{"formula": "monoclinic P21/c ZrO2 with 1.56% anion-site C doping and 1.56% of O sites vacant for charge compensation", "case": "Zr32CO62 supercell, cell shape and volume relaxed to zero stress", "xc": "r2SCAN+rVV10", "average Born effective charge of Zr [e]": 5.26, "average Born effective charge of O [e]": -2.66, "average Born effective charge of C [e]": -3.49}